The (100) surface of Ti5MnSb2 in I4/mcm was studied in r²SCAN, where its E_vac − EF equals 4.0 eV.